Q: What does PBE+rVV10L give for a nanosheet of 1T-TiSe2 in P-3m1, No. 164 (1 ML)?
A: The electron work function is 5.31 eV.

Task: estimate the r2SCAN result for the (100) surface of AlWMo in I4mm (8.1 Å film).
Answer: electron work function 4.05 eV